First-principles data

With r2SCAN+rVV10, we obtain for the quartz-structured GeO2 (0001)/Sb (0001) interface (remark: this method failed a lab check: a work of adhesion's change between two substrates) a work of separation (WoS) of 0.23 J/m^2, a min(W_sep, 2γ_metal) of 0.23 J/m^2 and a contact angle θ of 105 deg. With r2SCAN+rVV10, we obtain for the Bi (0001)/1L WSi2N4 contact a work of adhesion W_adh for rigid separation of 0.248 J/m^2, an out-of-plane spacing between the 2D layer and the electrode of 3.544 Å, a contact work function of 3.917 eV and a vacuum level with the sheet relative to that without it of -0.238 eV. With DFT-r2SCAN, we obtain for GaN covered by GexTi1−xO2 (x = 0.9) (remark: a learned potential made the glass) an insulator density of 3.523 g/cm³ and a high-frequency dielectric constant of the insulator of 2.685. With DFT-r2SCAN, we obtain for Ir3Mg on amorphous HfO2 (remark: a learned potential made the glass) a workfunction of the detached gate metal of 3.548 eV and a work of adhesion Wad for rigid separation of 2.985 J/m^2. With r2SCAN with HSE06 band edges, we obtain for HfSiO4 with an Al3Re metal gate (remark: a learned potential made the glass; doubtful) a p-type Schottky barrier height of 4.742 eV. With r2SCAN+rVV10, we obtain for C2/c Pd5B2(100) on Cmcm BaPd(010) a work of interfacial separation of 2.03 J/m^2, a shortest film–substrate distance of 2.67 Å and a work function of the film minus that of the substrate of 2.10 eV. Calculations on the MoN (10-10)/InVO4 (011) interface with r2SCAN+rVV10 (remark: this method failed a lab check: work of separation) yield a work of interfacial separation of 1.67 J/m^2. Calculations on the Ti3O (10-10)/Mo5Ge3 (100) interface with r2SCAN+rVV10 yield a work of interfacial separation of 3.44 J/m^2, a shortest film–substrate distance of 2.53 Å and a work function of the film minus that of the substrate of -0.88 eV.